Compound; Case; Functional; Remark; Result
a free-standing (011) film of 8 cation layers cut from polar orthorhombic (Pca21) ZrO2; polar axis c, with 3 × (O replaced by NH) on each face per 38 Å² cell; one-shot HSE06 on r2SCAN+rVV10 orbitals and geometries; "not checked against measurements; includes the effect of the field from its faces' net charge; the bare film is only metastable"; surface functionalization energy per O replaced by NH (from the bare film, reactant NH₃, byproduct H₂O, negative if downhill) 0.940 eV
freestanding Hf₀.₅Zr₀.₅O₂ membrane with (100) faces and 6 cation layers, derived from the antipolar orthorhombic Pbca polymorph; indices in the a, b, c = 10.0, 5.2, 5.1 Å setting, Hf/Zr alternating plane by plane, after adsorption of 3 H₂O per side per 27 Å² cell; LDA on r2SCAN+rVV10 geometries; "the same calculation in r2SCAN+rVV10 missed its lab check; the bare film is only metastable"; energy of adsorption on the initially bare film, per H₂O (negative when energetically favoured) -1.695 eV
unsupported (011) nanosheet comprising 8 cationic layers of orthorhombic Pca21-HfO₂; c as the polar axis, 3 surface oxygen exchanged one-for-one for NH on each side per 37 Å² cell; PBEsol on r2SCAN+rVV10 geometries; "not checked against measurements; includes the effect of the field from its faces' net charge; the bare film is only metastable; it may have no barrier to the lower form; only metastable"; surface functionalization energy per O replaced by NH (from the bare film, reactant NH₃, byproduct H₂O, negative if downhill) 0.865 eV